monoclinic HfTeSe$_{4}$ [C2/m, No. 12], two-dimensional (2D) nanosheet, 2 monolayers by optB88-vdW → cleavage energy 0.4 J/m²
TaPtSe3Te [Cm], sheet, 4 layers by rVV10 → cleavage energy 0.5 J/m²